MACE-MPA-0 (machine-learned potential) gives Cs2KRhH6 (space group Fm-3m) a bulk modulus of 29 GPa. DFT-HSE06 predicts that Li5Pd (space group P-62m) has a bulk modulus of 26 GPa. PET-OMat-S (machine-learned potential) gives Ti2AgAl3 (space group P3m1) a bulk modulus of 92 GPa. SevenNet-0 (machine-learned potential) predicts that NaLiO2 (space group P63/mmc) has a bulk modulus of 46 GPa. Stillinger-Weber (force field) predicts that Cd5ZnS2Te4 (space group P3m1) has a bulk modulus of 49 GPa. PET-OMAD-S (machine-learned potential) gives MgZnCdSe2Te (space group P1) a bulk modulus of 47 GPa. DFT-PBEsol gives Na3AuI2 (space group I4/mmm) a bulk modulus of 18 GPa. SevenNet-l3i5 (machine-learned potential) predicts that MgPt2In (space group I4/mmm) has a bulk modulus of 147 GPa.